Computed values

crystal & system & method & remark & result \\
\hline
gallium monoarsenide (GaAs) & complex formed by a Ga-site vacancy and an As antisite on the Ga site, net magnetization 2 μB (q = +1), 1 μB (q = 0) & DD-r2SCAN & the same atoms are lower as another defect; the spin is unsure; from an extrapolated curve; such values missed their lab check & lattice relaxation energy in charge state +1, starting from the relaxed structure of charge state 0 0.11 eV; electron–phonon coupling strength (Huang–Rhys factor) in charge state +1, from the geometry of charge state 0 9.9 \\
gallium monophosphide (GaP) & P antisite on the Ga site, net magnetization 0 μB (q = 0), 1 μB (q = -1) & r2SCAN meta-GGA & such values missed their lab check & lattice relaxation energy in charge state 0, starting from the relaxed structure of charge state -1 0.28 eV; electron–phonon coupling strength (Huang–Rhys factor) in charge state 0, from the geometry of charge state -1 11; effective phonon energy ħΩ in charge state 0, along the 0/-1 configuration coordinate 23 meV; lattice relaxation energy in charge state -1, starting from the relaxed structure of charge state 0 0.25 eV; electron–phonon coupling strength (Huang–Rhys factor) in charge state -1, from the geometry of charge state 0 11; effective phonon energy ħΩ in charge state -1, along the 0/-1 configuration coordinate 22 meV \\